We ran r2SCAN (our DFT code, on a learned potential's structure, grain ang: 14, mesh ang: 32, relaxed ang: 10) on a Σ7(123) grain boundary in Cu with S in hole 3 and C for its tight atom, in a 2-fold cell and found that its average segregation energy per defect is -0.68 eV and its specific grain-boundary energy is 0.51 J/m².
When interfacial gallium migration via the Si⁰-Si²⁺-O route in Si(001)/SiO₂ (structural model A, entry 32, d_Si-Si = 2.36 Å, θ_Si-O-Si = 142°) is calculated with HSE06 (VASP, on relaxed structures), the ΔEf referenced to the same atom in the Si crystal is 2.70 eV.